First-principles data

[DFT-PBEsol] Nb₃TiSi₂Sn₂ [P3m1, #156] (remark: without LO-TO splitting): ω_max(Γ) = 427 cm-1
[PET-OMat-S (machine-learned potential)] InNi₈Ca₃ [R3m, #160] (remark: without LO-TO splitting): ω_max(Γ) = 261 cm-1
[MACE-MPA-0 (machine-learned potential)] PdTi7Ge4 [P-3m1] (remark: without LO-TO splitting): ω_max(Γ) = 276 cm-1
[DFT-PBEsol] LaAgGe2Al [I-4m2] (remark: without LO-TO splitting): ω_max(Γ) = 251 cm-1
[PET-OMat-S (machine-learned potential)] Mo₄TaSc [C2/m, #12] (remark: without LO-TO splitting): ω_max(Γ) = 263 cm-1
[MACE-MPA-0 (machine-learned potential)] MgLa3Fe [Pm-3m] (remark: without LO-TO splitting): ω_max(Γ) = 160 cm-1
[rVV10] C₂₀H₂₀AsF₆O₄S₁₂ [P1̄, #2], at 4 GPa (remark: without LO-TO splitting): ω_max(Γ) = 3127 cm-1
[hybrid DFT (HSE06)] RbNCO [R3m, #160], on the lattice of KNCO (remark: without LO-TO splitting): ω_max(Γ) = 2291 cm-1
[PET-OMAD-S (machine-learned potential)] Ta2Mo5 [C2/m] (remark: without LO-TO splitting): ω_max(Γ) = 259 cm-1
[PET-OMat-S (machine-learned potential)] Zr2CoIn8 [P4/mmm] (remark: without LO-TO splitting): ω_max(Γ) = 198 cm-1
[PET-OMat-S (machine-learned potential)] Fe₂Y [Fd3̄m, #227] (remark: without LO-TO splitting): ω_max(Γ) = 228 cm-1
[PET-OMAD-S (machine-learned potential)] AlZr₁₂Si₅C₆ [P6̄2m, #189] (remark: without LO-TO splitting): ω_max(Γ) = 601 cm-1
[rVV10] C14H8N2 [P21], at 3 GPa (remark: doubtful: this method may have relaxed the cell to another structure than the given one; without LO-TO splitting): ω_max(Γ) = 3183 cm-1
[PET-MAD-S 1.6+D3(BJ) (machine-learned potential)] LiRb₂PF₆ [Fm3̄m, #225] (remark: without LO-TO splitting): ω_max(Γ) = 430 cm-1
[BLYP] WC [Fm3̄m, #225] (remark: without LO-TO splitting): ω_max(Γ) = 327 cm-1
[MACE-MPA-0 (machine-learned potential)] Mg₃NiMn₂ [P4/mmm, #123] (remark: without LO-TO splitting): ω_max(Γ) = 241 cm-1
[DFT-PBEsol] IrCoSi₄ [P4/mmm, #123] (remark: without LO-TO splitting): ω_max(Γ) = 412 cm-1
[DFT-PBEsol] Cu5Zn2Al [I4/mmm] (remark: without LO-TO splitting): ω_max(Γ) = 301 cm-1
[PET-OMat-S (machine-learned potential)] TiWCo5Pt [Pmm2] (remark: without LO-TO splitting): ω_max(Γ) = 261 cm-1
[MACE-MPA-0 (machine-learned potential)] Bi₂CoZr₂Hf₄ [Amm2, #38] (remark: without LO-TO splitting): ω_max(Γ) = 192 cm-1
[PET-MAD-S 1.6 (machine-learned potential)] GaCuCl₄ [I4̄, #82] (remark: without LO-TO splitting): ω_max(Γ) = 354 cm-1
[SOGGA] AlV₂ [I4/mmm, #139] (remark: without LO-TO splitting): ω_max(Γ) = 360 cm-1
[MACE-MPA-0 (machine-learned potential)] CoFeIr₈ [Cmmm, #65] (remark: without LO-TO splitting): ω_max(Γ) = 228 cm-1
[HISS] IrNaRbF₆ [P312, #149] (remark: without LO-TO splitting): ω_max(Γ) = 637 cm-1